DFT results

[DFT (r2SCAN)] V13Mo26C26O (space group R3), no spin: density = 8.01 g/cm³, cohesive energy = 6.47 eV/atom, states at Fermi level = 0.468 per eV per atom
[r2SCAN+rVV10] sphalerite-type CdSe: density = 5.60 g/cm³, cohesive energy = 2.74 eV/atom [experiment: density = 5.66 g/cm³ (zinc blende); CdSe (P63mc): cohesive energy = 484 kJ/mol (heats of formation)]
[DFT (r2SCAN)] Rh2MgGe (space group Fm-3m): density = 9.07 g/cm³, energy above competing phases = -5 meV/atom, cohesive energy = 4.76 eV/atom, states at Fermi level = 0.27 per eV per atom
[DFT (r2SCAN)] BiBaO3 (space group Pm-3m): density = 7.85 g/cm³, energy above competing phases = 27 meV/atom, cohesive energy = 4.54 eV/atom, states at Fermi level = 0.16 per eV per atom [experiment: BiBaO3 (orthorhombic): density = 7.88 g/cm³]
[DFT (r2SCAN)] Hf3Sc2N5 (space group C2/m): density = 10.07 g/cm³, energy above competing phases = -1 meV/atom, cohesive energy = 7.18 eV/atom, states at Fermi level = 0.23 per eV per atom
[DFT (r2SCAN)] YNi4As2 (space group P42/mnm): density = 8.10 g/cm³, energy above competing phases = 9 meV/atom, cohesive energy = 4.71 eV/atom, states at Fermi level = 0.73 per eV per atom
[r2SCAN+rVV10] Cu15Mg8Ge8MoTe32 (space group I-4): density = 5.42 g/cm³, energy above competing phases = 81 meV/atom, cohesive energy = 3.32 eV/atom, states at Fermi level = 0.19 per eV per atom
[DFT (r2SCAN)] V2Hf3Ge3 (space group P63/mcm): density = 10.52 g/cm³, energy above competing phases = 6 meV/atom, cohesive energy = 5.70 eV/atom, states at Fermi level = 0.38 per eV per atom
[DFT (r2SCAN)] Bi2TeO6 (space group Cmce): density = 8.81 g/cm³, energy above competing phases = 8 meV/atom, cohesive energy = 3.91 eV/atom
[DFT (r2SCAN)] V5TaC4 (space group C2/m): density = 7.42 g/cm³, energy above competing phases = 111 meV/atom, cohesive energy = 6.69 eV/atom, states at Fermi level = 0.53 per eV per atom
[DFT (r2SCAN)] cubic ZrC: density = 6.56 g/cm³, energy above competing phases = -65 meV/atom, cohesive energy = 7.65 eV/atom, states at Fermi level = 0.13 per eV per atom [experiment: density = 6.73 g/cm³ (cubic, 293 K), cohesive energy = 7.86 eV per atom (NaCl-type)]
[DFT (r2SCAN)] perovskite ScPrO3: density = 5.92 g/cm³, energy above competing phases = -59 meV/atom [experiment: density = 5.965 g/cm³ (perovskite, from unit-cell volume)]
[rev-vdW-DF2] MoSnO2 (space group P3m1): density = 7.57 g/cm³, energy above competing phases = 305 meV/atom, states at Fermi level = 0.45 per eV per atom
[DFT (r2SCAN)] AlSr2O3Br (space group P4/nmm): density = 4.75 g/cm³, energy above competing phases = 33 meV/atom, cohesive energy = 5.47 eV/atom
[r2SCAN+rVV10] AlRuNd4 (space group F-43m): density = 7.16 g/cm³, energy above competing phases = -13 meV/atom, states at Fermi level = 0.66 per eV per atom
[r2SCAN+U] V4Fe2O13 (space group P21/c): density = 3.10 g/cm³, energy above competing phases = -15 meV/atom [experiment: V4Fe2O13 (phase not stated): density = 3.12 g/cm³ (crystalline phase)]
[DFT (r2SCAN)] AuHf2 (space group I4/mmm): density = 15.11 g/cm³, energy above competing phases = -67 meV/atom, cohesive energy = 5.84 eV/atom, states at Fermi level = 0.28 per eV per atom
[DFT (r2SCAN)] CuPt3S4O16 (space group P-1): density = 5.00 g/cm³, energy above competing phases = 22 meV/atom, cohesive energy = 4.25 eV/atom
[r2SCAN+rVV10] NdLiS2 (space group I41/amd): density = 4.00 g/cm³, energy above competing phases = 40 meV/atom
[DFT (r2SCAN)] BiMgO3 (space group R3): density = 7.41 g/cm³, energy above competing phases = 76 meV/atom, cohesive energy = 4.28 eV/atom
[DFT (r2SCAN)] Tl2GeO3 (space group Cmc21): density = 7.80 g/cm³, energy above competing phases = 22 meV/atom, cohesive energy = 4.08 eV/atom
[r2SCAN+rVV10] LiPt2Te3 (space group P-3m1): density = 8.74 g/cm³, energy above competing phases = 55 meV/atom, cohesive energy = 4.10 eV/atom
[DFT (r2SCAN)] Sc4TiN4 (space group I4/m): density = 4.26 g/cm³, energy above competing phases = 69 meV/atom, cohesive energy = 6.32 eV/atom, states at Fermi level = 0.34 per eV per atom
[DFT (r2SCAN)] Zr2RuAl3 (space group P63/mmc), no spin: density = 5.90 g/cm³, cohesive energy = 5.43 eV/atom, states at Fermi level = 0.833 per eV per atom